Calculated properties

[the RPA on the volume (on r2SCAN's orbitals)] CsLiCdTe2 in I-4m2, No. 119: volume in the random-phase approximation = 33.16 A^3/atom
[r²SCAN] Zr2Rh5Ga in Pbam: B_0 = 213 GPa
[r²SCAN] monazite-type CaSeO4 in P21/c, No. 14: net magnetization = 0.00 μB per atom
[r²SCAN] Ca2Rh5B4 in Fmmm, No. 69: B_0 = 171 GPa
[r²SCAN] AsTeSe2 in P1, No. 1: calculated energy gap = 1.24 eV
[r2SCAN+rVV10] Pd2InO4 in I41/a, No. 88, (112) surface plane: γ_surf = 1.93 J/m²
[r²SCAN] Ba3Ti3O6(BO3)2 in P-62m, No. 189, (10-11) surface plane: γ_surf = 0.93 J/m²
[r²SCAN] D03 Mn3Si, (100) surface plane: γ_surf = 1.74 J/m²
[r²SCAN] NaCuTiS3 in Pnma, No. 62: average volume per atom = 18.4 A^3/atom
[PBEsol+DMFT at 600 K with a fixed double counting, paramagnetic] HfVSi in P4/nmm: E_g (DMFT, paramagnetic) = 0.0 eV, m*/m_band (DMFT) = 1.18, coefficient of the T-linear electronic heat capacity per formula unit in DMFT = 3.4 mJ/(mol K²), instantaneous local moment from dynamical mean-field theory = 1.835 μ_B, local magnetic moment at long times in dynamical mean-field theory = 0.18 μ_B
[r2SCAN+rVV10] ordered Sb2Te1.5Se1.5 in R3m, No. 160: heat of formation = -0.21 eV per atom
[r²SCAN] V8MoTc2 in C2/m, (11-2) surface: work function = 3.94 eV